Simulation summary

Task: estimate the r2SCAN+U result for K₃AgCu₂F₉ (P-1, #2).
Answer: occupation n_2p per F atom 5.7 and occupied F 2p band center relative to the valence band maximum -3.38 eV

Task: estimate the DFT-r2SCAN result for BiCd₄O(BO₃)₃ (Cm, #8).
Answer: occupation n_6s per Bi atom 1.8, occupied Bi 6s band center relative to the valence band maximum -8.28 eV, occupation n_6p per Bi atom 1.2, occupied Bi 6p band center relative to the valence band maximum -4.18 eV, occupation n_4d per Cd atom 9.9 and occupied Cd 4d band center relative to the valence band maximum -6.83 eV

Task: estimate the DFT-r2SCAN result for ZrCo₂RuB (P4/mmm, #123).
Answer: occupation n_4d per Zr atom 2.9, band center ε_4d − EF of occupied Zr states -3.04 eV, occupation n_3d per Co atom 7.9, band center ε_3d − EF of occupied Co states -2.30 eV, occupation n_4d per Ru atom 7.4 and band center ε_4d − EF of occupied Ru states -3.21 eV

Q: What does r2SCAN+U give for CuHg(SeO₃)₂ (P2₁/c, #14)?
A: The occupation n_3d per Cu atom is 9.2, the occupied Cu 3d band center relative to the valence band maximum is -3.17 eV, the occupation n_5d per Hg atom is 9.9, the occupied Hg 5d band center relative to the valence band maximum is -4.72 eV, the occupation n_4p per Se atom is 2.1 and the occupied Se 4p band center relative to the valence band maximum is -4.77 eV.